{"compound": "CaPdAlSi2", "space_group": "I-4m2", "system": "(100) biaxial strain, ε = +1.2%", "method": "DFT (PBEsol)", "remark": "without LO-TO splitting", "highest zone-center phonon frequency [cm⁻¹]": 429}
{"compound": "Rb2LiIrI6", "space_group": "P-3m1", "method": "RS-DDH", "calculated band gap [eV]": 3.6}
{"compound": "Hf4V3MoGa4", "space_group": "I-42m", "method": "PET-OMat-S (machine-learned potential)", "bulk modulus [GPa]": 142}
{"compound": "NbRu3", "space_group": "P63/mmc", "system": "lattice parameters set to WRu3 values", "method": "DFT (r2SCAN)", "mean distance to the nearest neighbour [Å]": 2.680, "mean distance from the Nb site to its 12 nearest neighbours [Å]": 2.711}
{"compound": "KAgAsCl6", "space_group": "C2", "method": "PET-MAD-S 1.6 (machine-learned potential)", "shear modulus (Hill average) [GPa]": 3.83, "Young's modulus (Hill average) [GPa]": 10.41, "Poisson's ratio (Hill average)": 0.359, "longitudinal speed of sound in a polycrystal [km/s]": 2.514, "transverse speed of sound in a polycrystal [km/s]": 1.179, "elastic Debye temperature [K]": 128.5}
{"compound": "Ga4AlBN2As4", "space_group": "Cm", "method": "DFT (PBEsol)", "calculated band gap [eV]": 0.0}
{"compound": "Cd2MnS3", "space_group": "P63mc", "system": "(11-20) biaxial strain, ε = +3%", "method": "PBEsol+SOC", "remark": "not the ground state", "largest spin moment on one atom [μB]": 4.353, "largest orbital moment on one atom, in size [μB]": 0.002}
{"compound": "Hf4SnS6Se4", "space_group": "P3m1", "method": "BEEF-vdW", "volume [Å³ per atom]": 26}